S_O–F_O in monoclinic HfO2 was studied in PBE0 (remark: F_O–S_O(+5) may not be converged; a level of F_O–S_O may be missing), where its (5+/3+) thermodynamic transition level above the valence band edge equals 1.60 eV.
The Co_Pt defect in PtCdGeO5 (space group No. 15) was studied in r2SCAN with HSE06 band edges, where its (0/−) thermodynamic transition level above the valence band edge equals 1.06 eV, its (0/−) thermodynamic transition level below the conduction band edge equals 1.30 eV, its (−/2−) thermodynamic transition level above the valence band edge equals 1.98 eV and its (−/2−) thermodynamic transition level below the conduction band edge equals 0.38 eV.
Within HSE06, the Al_Si defect in orthorhombic Bi2SiO5 (space group No. 36) (remark: further charges may be stable) is found to have a (+/0) thermodynamic transition level above the valence band edge of 0.05 eV, a (+/0) thermodynamic transition level below the conduction band edge of 3.97 eV, a (0/−) thermodynamic transition level above the valence band edge of 0.40 eV and a (0/−) thermodynamic transition level below the conduction band edge of 3.63 eV.
The Si_Ga defect in inverse spinel Ga2MgO4 (space group No. 74) (Wyckoff position 4e at (0, 0.25, 0.63)) was studied in DD-RSH-CAM, where its (+/0) thermodynamic transition level above the valence band edge equals 6.09 eV and its (+/0) thermodynamic transition level below the conduction band edge equals 0.04 eV.
The Mg_Ga defect in wurtzite GaSb (space group No. 186) was studied in DD-RSH-CAM, where its (0/−) thermodynamic transition level above the valence band edge equals 0.02 eV and its (0/−) thermodynamic transition level below the conduction band edge equals 0.74 eV.
The Ga_Ge defect in ordered GeSe0.875S0.125 (space group No. 2) (Wyckoff site 2i, x = 0.35, y = 0.46, z = 0.12) was studied in HSE06 (remark: further charges may be stable), where its (+/−) thermodynamic transition level above the valence band edge equals 0.50 eV and its (+/−) thermodynamic transition level below the conduction band edge equals 0.93 eV.
Within HSE06, H_i–F_O in rutile GeO2 (space group No. 136) (remark: at or just beyond a band edge in HSE06) is found to have a (2+/0) thermodynamic transition level above the valence band edge of 3.83 eV and a (2+/0) thermodynamic transition level below the conduction band edge of -0.09 eV.
Within r2SCAN+rVV10 with HSE06 band edges, the Mg_In defect in ordered In0.875Al0.125As (space group No. 216) (24g (0.0, 0.25, 0.25)) is found to have a (0/−) thermodynamic transition level above the valence band edge of 0.04 eV and a (0/−) thermodynamic transition level below the conduction band edge of 0.66 eV.
V_N–S_N in w-AlN was studied in HSE06 (remark: S_N–v_N(+4) may not be converged), where its (4+/3+) thermodynamic transition level above the valence band edge equals 0.42 eV and its (4+/3+) thermodynamic transition level below the conduction band edge equals 5.18 eV.
Within DD-RSH-CAM, Cl on Se's site in BiRuSe (space group P21/c) (remark: further charges may be stable) is found to have a (+/0) thermodynamic transition level above the valence band edge of 0.59 eV and a (+/0) thermodynamic transition level below the conduction band edge of 0.24 eV.
The V_O defect in aragonite-type SrCO3 (crystallographic site 8d, x/a = 0.09, y/b = 0.03, z/c = 0.82) was studied in HSE06, where its (2+/+) thermodynamic transition level above the valence band edge equals 1.66 eV, its (2+/+) thermodynamic transition level below the conduction band edge equals 4.78 eV, its (+/0) thermodynamic transition level above the valence band edge equals 2.52 eV, its (+/0) thermodynamic transition level below the conduction band edge equals 3.92 eV, its (0/−) thermodynamic transition level above the valence band edge equals 5.65 eV and its (0/−) thermodynamic transition level below the conduction band edge equals 0.79 eV.
Within r2SCAN+rVV10 with HSE06 band edges, the H_i defect in AlTbSr2Se5 (space group No. 36) (remark: 4f levels left out) is found to have a (+/−) thermodynamic transition level above the valence band edge of 1.66 eV and a (+/−) thermodynamic transition level below the conduction band edge of 0.80 eV.